Simulation summary

Task: estimate the the study of a defect (r2SCAN, against HSE06's band edges) result for a Zn-on-Ti substitution (ZnTi) in CaTi₂O₅ (Pmmn, No. 59).
Answer: defect's formation energy in mid-gap, under the growth that favours it 2.54 eV and defect's formation energy in mid-gap on its cheapest site, under the growth that favours it 2.54 eV

Q: What does the study of a defect (r2SCAN, against HSE06's band edges) give for P in an interstitial position (Pᵢ) in Bi₂ZrO₅ (Pnma, No. 62)?
A: The defect's formation energy in mid-gap, under the growth that favours it is 2.85 eV and the interstitial's formation energy in mid-gap, from its element is -1.93 eV.

Q: What does the study of a defect (r2SCAN, against HSE06's band edges) give for an Al-on-Si substitution (AlSi) in NiSi₆₄ (R3̄m, No. 166)?
A: The defect's formation energy in mid-gap, under the growth that favours it is 1.44 eV.

Task: estimate the the study of a defect (r2SCAN, against HSE06's band edges) result for Ti on Zr's site in Zr3N4 (Pnma).
Answer: defect's formation energy in mid-gap, under the growth that favours it 0.60 eV

Q: What does the study of a defect (r2SCAN+rVV10, against HSE06's band edges) give for a Ge-on-N substitution (GeN) in MgC₂₀N₂F₂₈ (P1̄, No. 2)?
A: The defect's formation energy in mid-gap, under the growth that favours it is 5.96 eV.

Task: estimate the the study of a defect (r2SCAN, against HSE06's band edges) result for a Hg-on-Al substitution (HgAl) in GaAl₇N₈ (Cm, No. 8).
Answer: defect's formation energy in mid-gap, under the growth that favours it 4.61 eV

Task: estimate the the study of a defect (r2SCAN, against HSE06's band edges) result for Se in an interstitial position (Seᵢ) in ZnO.
Answer: defect's formation energy in mid-gap, under the growth that favours it 3.98 eV and interstitial's formation energy in mid-gap, from its element 3.98 eV

Q: What does the study of a defect (r2SCAN+rVV10, against HSE06's band edges) give for a Bi-on-S substitution (BiS) in Mg₂Cd₃TeS₄ (I4̄m2, No. 119)?
A: The defect's formation energy in mid-gap, under the growth that favours it is 2.04 eV and the defect's formation energy in mid-gap on its cheapest site, under the growth that favours it is 2.04 eV.

Q: What does the study of a defect (r2SCAN, against HSE06's band edges, with one trapped carrier's self-interaction removed) give for a Tl-on-Pb substitution (TlPb) in Pb₃TiO₅ (P2₁, No. 4)?
A: The defect's formation energy in mid-gap, under the growth that favours it is -0.01 eV.

Q: What does the study of a defect (r2SCAN, against HSE06's band edges) give for Na in an interstitial position (Naᵢ) in SrCaZn₂As₃ (C2/m, No. 12)?
A: The defect's formation energy in mid-gap, under the growth that favours it is 1.12 eV and the interstitial's formation energy in mid-gap, from its element is 0.21 eV.

Q: What does the study of a defect (r2SCAN, against HSE06's band edges) give for a Ca-on-Sb substitution (CaSb) in La₃Sb₅O₁₂ (I4̄3m, No. 217)?
A: The defect's formation energy in mid-gap, under the growth that favours it is 1.52 eV and the defect's formation energy in mid-gap on its cheapest site, under the growth that favours it is 0.50 eV.

Q: What does the study of a defect (r2SCAN, against HSE06's band edges, with one trapped carrier's self-interaction removed) give for a F-on-O substitution (FO) in In₆WO₁₂ (R3̄, No. 148)?
A: The defect's formation energy in mid-gap, under the growth that favours it is -1.18 eV.

Q: What does the study of a defect (r2SCAN+rVV10, against HSE06's band edges) give for a Sn-on-As substitution (SnAs) in AsS₂ (P2₁, No. 4)?
A: The defect's formation energy in mid-gap, under the growth that favours it is 0.85 eV.

Task: estimate the the study of a defect (r2SCAN, against HSE06's band edges, with one trapped carrier's self-interaction removed) result for a Na-on-Ca substitution (NaCa) in Ca₃GeH₂ (Cmcm, No. 63).
Answer: defect's formation energy in mid-gap, under the growth that favours it 0.48 eV

Task: estimate the the study of a defect (r2SCAN, against HSE06's band edges, with one trapped carrier's self-interaction removed) result for antisite In on the Zn sublattice (InZn) in Zn₅In₂S₈ (I4̄m2, No. 119).
Answer: defect's formation energy in mid-gap, under the growth that favours it -0.21 eV

Q: What does the study of a defect (r2SCAN, against HSE06's band edges) give for interstitial Ca in Y3IrO6 (R-3)?
A: The defect's formation energy in mid-gap, under the growth that favours it is 3.64 eV and the interstitial's formation energy in mid-gap, from its element is -1.41 eV.

Q: What does the study of a defect (r2SCAN+rVV10, against HSE06's band edges) give for a Sn-on-S substitution (SnS) in PdGeS₃ (C2/m, No. 12)?
A: The defect's formation energy in mid-gap, under the growth that favours it is 2.18 eV.

Q: What does the study of a defect (r2SCAN+rVV10, against HSE06's band edges) give for a P-on-S substitution (PS) in Nd₃NS₃ (Pnma, No. 62)?
A: The defect's formation energy in mid-gap, under the growth that favours it is 1.50 eV.

Task: estimate the the study of a defect (r2SCAN+rVV10, against HSE06's band edges) result for a Mg-on-As substitution (MgAs) in BiAsTe₃ (P2₁/m, No. 11).
Answer: defect's formation energy in mid-gap, under the growth that favours it 0.08 eV and defect's formation energy in mid-gap on its cheapest site, under the growth that favours it 0.08 eV

Q: What does the study of a defect (r2SCAN+rVV10, against HSE06's band edges) give for F in an interstitial position (Fᵢ) in Mg₃HgTe₄ (P4̄3m, No. 215)?
A: The defect's formation energy in mid-gap, under the growth that favours it is 1.08 eV and the interstitial's formation energy in mid-gap, from its element is -3.74 eV.

Task: estimate the the study of a defect (r2SCAN, against HSE06's band edges) result for an In-on-Ti substitution (InTi) in Y₂Ti₃O₉ (Pnma, No. 62).
Answer: defect's formation energy in mid-gap, under the growth that favours it 1.35 eV

Task: estimate the the study of a defect (r2SCAN, against HSE06's band edges) result for interstitial F in InAl2P3 (Cc).
Answer: defect's formation energy in mid-gap, under the growth that favours it 1.79 eV and interstitial's formation energy in mid-gap, from its element -2.88 eV

Task: estimate the the study of a defect (r2SCAN, against HSE06's band edges) result for Al in an interstitial position (Alᵢ) in MgB₇ (Imma, No. 74).
Answer: defect's formation energy in mid-gap, under the growth that favours it 2.53 eV and interstitial's formation energy in mid-gap, from its element 2.43 eV

Q: What does the study of a defect (r2SCAN, against HSE06's band edges) give for interstitial Pd in Si2ON2 (Cmc21)?
A: The defect's formation energy in mid-gap, under the growth that favours it is 3.25 eV and the interstitial's formation energy in mid-gap, from its element is 3.01 eV.

Task: estimate the the study of a defect (r2SCAN, against HSE06's band edges) result for F in an interstitial position (Fᵢ) in Ga₇AlO₁₂ (P1̄, No. 2).
Answer: defect's formation energy in mid-gap, under the growth that favours it 3.05 eV and interstitial's formation energy in mid-gap, from its element 0.09 eV

Task: estimate the the study of a defect (r2SCAN, against HSE06's band edges) result for interstitial Zn in La3ScO6 (R-3).
Answer: defect's formation energy in mid-gap, under the growth that favours it 1.48 eV and interstitial's formation energy in mid-gap, from its element 1.48 eV

Q: What does the study of a defect (r2SCAN+rVV10, against HSE06's band edges, with one trapped carrier's self-interaction removed) give for a P-on-S substitution (PS) in β-GeS₂?
A: The defect's formation energy in mid-gap, under the growth that favours it is 1.15 eV.

Task: estimate the the study of a defect (r2SCAN, against HSE06's band edges) result for a Mg-on-Al substitution (MgAl) in Y₄Al₄O₁₁ (P1, No. 1).
Answer: defect's formation energy in mid-gap, under the growth that favours it -0.39 eV

Task: estimate the the study of a defect (r2SCAN, against HSE06's band edges) result for an Ag-on-Zr substitution (AgZr) in monoclinic ZrO₂.
Answer: defect's formation energy in mid-gap, under the growth that favours it 2.40 eV

Q: What does the study of a defect (r2SCAN+rVV10, against HSE06's band edges, with one trapped carrier's self-interaction removed) give for a Sb-on-Te substitution (SbTe) in MgZn₄Te₅ (P3m1, No. 156)?
A: The defect's formation energy in mid-gap, under the growth that favours it is 0.10 eV.

Task: estimate the the study of a defect (r2SCAN+rVV10, against HSE06's band edges) result for Fe on Si's site in Ag2CdSiSe3S (Cm).
Answer: defect's formation energy in mid-gap, under the growth that favours it 0.55 eV and defect's formation energy in mid-gap on its cheapest site, under the growth that favours it 0.55 eV

Task: estimate the the study of a defect (r2SCAN+rVV10, against HSE06's band edges, with one trapped carrier's self-interaction removed) result for Na on Cd's site in MgCdSe2 (P-4m2).
Answer: defect's formation energy in mid-gap, under the growth that favours it 0.65 eV